Simulation summary

r2SCAN+U run on bismuth ferrite in Cm, No. 8 finished: formation energy from the elements = -1.40 eV atom⁻¹
r2SCAN+rVV10 run on KPt₂ScS₆ in P3̄1m, No. 162 finished: formation energy from the elements = -1.02 eV atom⁻¹
r2SCAN+rVV10 run on CdInGaTe₄ in I4̄, No. 82 finished: formation energy from the elements = -0.45 eV atom⁻¹
r2SCAN meta-GGA run on pyrochlore yttrium dititanate finished: formation energy from the elements = -3.65 eV atom⁻¹ [experimental value: formation enthalpy -3874 kJ/mol (298 K)]
r2SCAN meta-GGA run on Ta₂Os in I4/mmm, No. 139 finished: formation energy from the elements = -0.35 eV atom⁻¹
r2SCAN meta-GGA run on Lu₃C₄ in P4/mmm, No. 123 finished: formation energy from the elements = -0.47 eV atom⁻¹
r2SCAN meta-GGA run on BiSnSbO6 in P6322 finished: formation energy from the elements = -1.58 eV atom⁻¹
r2SCAN meta-GGA run on MnFeCo in P4/nmm, No. 129 finished: formation energy from the elements = 0.00 eV atom⁻¹
r2SCAN+rVV10 run on lithium indium chloride in C2/m, No. 12 finished: formation energy from the elements = -1.84 eV atom⁻¹
r2SCAN meta-GGA run on RbBiO₃ in P3, No. 143 finished: formation energy from the elements = -1.24 eV atom⁻¹
r2SCAN meta-GGA run on CaPtGe in P2₁3, No. 198 finished: formation energy from the elements = -0.94 eV atom⁻¹
r2SCAN meta-GGA run on BaZnAsF in P4/nmm, No. 129 finished: formation energy from the elements = -2.12 eV atom⁻¹
r2SCAN meta-GGA run on half-Heusler ScPdBi in F-43m finished: formation energy from the elements = -0.91 eV atom⁻¹
r2SCAN+U run on monoclinic strontium iron tungstate finished: formation energy from the elements = -2.68 eV atom⁻¹
r2SCAN meta-GGA run on Na₂ZnAlF₇ in Imma, No. 74 finished: formation energy from the elements = -3.23 eV atom⁻¹
r2SCAN meta-GGA run on KNb(CN)3 in P-6m2 finished: formation energy from the elements = 0.14 eV atom⁻¹